Simulation summary

Task: estimate the LDA result for a neutral Se vacancy (site 1 of 5) in W2Mo2S3Se5 (P3m1) (36-atom cell, from the pure elements) (remark: doubtful: it includes the strain energy of another functional's geometry).
Answer: defect formation energy 3.32 eV